Computed values

Task: estimate the HSE06 result for Cs4CuAgNb2S8 in F222.
Answer: energy of mixing from Cs2AgNbS4 and Cs2CuNbS4 in the Fddd structure 6.010 meV/atom

Task: estimate the PBEsol result for a neutral W vacancy in Nb4W2RuCu in R-3m (32-atom cell, from the pure elements).
Answer: formation energy 1.48 eV

Q: What does HSE06 give for the (10-10) face of Mg3La3Pt2Pd in P-62m, hexagonal (film 6.6 angstroms in thickness)?
A: The calculated band gap is 0.00 eV.

Q: What does HSE06 give for Te substituting for Sb in Cu3SbS4 in Pmn21 (1 in 4)?
A: The substitution energy is 1.79 eV.

Q: What does r2SCAN+rVV10 give for the (001) face of orthorhombic perovskite CaRuO3 (film 7.9 angstroms in thickness)?
A: The net magnetic moment is 0.40 μB/atom.

Task: estimate the PBEsol result for the (001) face of V4SbSe8 in F-43m, cubic (film 10.2 angstroms in thickness).
Answer: net magnetic moment 0.31 μB/atom

Task: estimate the r2SCAN result for a vanadium dopant on a Ga site in MnGaGe in P4/nmm, tetragonal (1 in every 8 substituted) (remark: doubtful).
Answer: density of states within about 0.4 eV of the Fermi level 0.410 states/eV per atom, spin polarisation near the Fermi level -16.47 %, net spin moment of the cell 23.5 μB and largest spin moment on one atom 3.466 μB

Q: What does optB88-vdW give for the neutral point defect v_Zr in Zr2Zn3 in P4/mbm, tetragonal (30-atom simulation cell)?
A: The density of states within about 0.4 eV of the Fermi level is 0.704 states/eV per atom.

Task: estimate the LDA result for the neutral point defect Ru_Hf in Hf2Ru6C in Fm-3m, cubic (relative to the pure elements, supercell of 36 atoms) (remark: doubtful: it includes the strain energy of another functional's geometry).
Answer: formation energy 2.28 eV

Task: estimate the PBEsol result for the point defect Mo_Ru in Ti4RuNi3 in P4/mmm, tetragonal (1 in every 4 substituted).
Answer: substitution energy 0.80 eV

Task: estimate the r2SCAN result for the point defect Si_Ga (next to 2 N) in Ga4NAs3 in Amm2, orthorhombic (1 in every 16 substituted).
Answer: substitution energy -0.20 eV

Q: What does LDA give for the (110) face of Co4AgAl5 in P4/mmm, tetragonal (film 8.0 angstroms in thickness) (remark: doubtful: it includes the strain energy of another functional's geometry)?
A: The surface energy is 2.22 J/m2.

Q: What does HSE06 give for yavapaiite-type BaHfP2O8?
A: The mean electron effective mass is 0.95 m_e.

Task: estimate the r2SCAN result for the (100) surface of Zr2Ni2In in Cmmm (7.8 Å film).
Answer: work function 3.93 eV

Task: estimate the LDA result for the (010) face of BiGaO3 in Pmc21, orthorhombic (film 17.6 angstroms in thickness) (remark: doubtful: it includes the strain energy of another functional's geometry).
Answer: surface energy 1.19 J/m2

Task: estimate the HSE06 result for the (100) surface of HfPd2Cu in I4/mmm (3.9 Å film).
Answer: work function 4.22 eV